We ran HSE06+D3(BJ) on ordered CdBr0.75Cl1.25 (Pm, No. 6) and found that its computed band gap is 4.26 eV.